PBEsol run on Ba3Rh4Sn4 (I-42m, No. 121), Ga_Sn, 1/12 substitution finished: density of states within about 0.4 eV of the Fermi level = 0.581 states/eV per atom
HSE06 run on Ti5NbTa2C6 (Amm2, No. 38) finished: density of states within about 0.4 eV of the Fermi level = 0.231 states/eV per atom, energy of mixing from Ti3TaC3 and Nb3TaC3 in the Cmcm structure = -17.96 meV/atom